Computed values

| compound | space group | system | observed | method | result |
|---|---|---|---|---|---|
| Mn₄Co₄Ni | P-3m1 | - | - | r²SCAN | volume 12 Å³/atom |
| KFe₃Mo₂O₁₁ | P321 | - | - | r²SCAN+U | formation energy -1.8 eV/atom |
| Y3ScP4 | C2/m | - | - | r²SCAN | theoretical band gap 0.0 eV |
| RuCu₃Si₃ | P-1 | - | - | r²SCAN | density 6.95 g/cm³; energy above competing phases 80 meV/atom; cohesive energy 4.77 eV/atom; states at Fermi level 0.21 per eV per atom |
| NaCaBiO₄ | Imma | - | - | HSE | net magnetic moment 0.0 μB/atom |
| Y₂CuO₄ | I4/mmm | - | - | r²SCAN+U | volume 12 Å³/atom |
| LuMgFe₈B₂ | P6/mmm | - | - | r²SCAN | density 7.32 g/cm³; energy above competing phases 95 meV/atom; cohesive energy 4.74 eV/atom; states at Fermi level 0.45 per eV per atom |
| NaBO2 | R-3c | - | formation enthalpy = -977 kJ/mol (298 K) | r²SCAN | formation energy -2.4 eV/atom |
| BiScIrO₆ | P312 | - | - | r²SCAN+rVV10 | net magnetic moment 0.0 μB/atom |
| CuZnV₂O₆ | P-1 | - | - | r²SCAN+U | density 4.47 g/cm³; energy above competing phases 25 meV/atom |
| Cs2CdSe3 | Cc | - | - | r²SCAN+rVV10 | volume 38 Å³/atom |
| rock-salt cadmium monosulfide | Fm-3m | - | - | AFQMC on cohesion (against r²SCAN) | correction by AFQMC to the cohesive energy 0.05 eV per atom |
| LaYTiO5 | P21/c | - | - | r²SCAN | density 5.14 g/cm³; cohesive energy 7.07 eV/atom |
| GeV3OS4 | Amm2 | - | - | r²SCAN+rVV10 | volume 15 Å³/atom |
| PtAlNbO₆ | Pna2₁ | - | - | r²SCAN | net magnetic moment 0.0 μB/atom |
| Nb₃Mn₃ZnSi₂ | Pnma | (121) surface | - | r²SCAN | work function 4.3 eV |